AgBe3AlO5 (space group R-3m) by r²SCAN → modulus of elasticity in shear 90 GPa, Young's modulus of elasticity 236 GPa
CrO2 (space group I4/m) by r²SCAN → modulus of elasticity in shear 45 GPa, Young's modulus of elasticity 121 GPa